1. TiPbO3 (#38): GGA-PBE lattice parameter a 3.904 Å, D_calc 7.696 g/cm3, mean nearest-neighbour distance 1.980 Å, average distance d_avg from Pb to the 12 nearest atoms 2.873 Å; vs experiment: TiPbO3 (P4mm): density 7.9 g/cm³ (single crystal)